With DFT (PBE), we obtain for a neutral Te vacancy in Hf₂SSe₂Te (P3m1, No. 156) (+1.2% biaxial strain in the (0001) plane of the ordered structure, 24-atom supercell) (remark: doubtful) a DOS near EF (about ±0.4 eV) of 0.327 states/eV per atom.